Calculated properties

Cu3Au-type Pt₃Cd, (111)-oriented surface, d_slab = 4.6 Å; DFT-PBEsol; mean NN distance 2.739 Å; geometric slab thickness excluding atomic radii 2.966 Å; shortest interatomic distance d_min 2.702 Å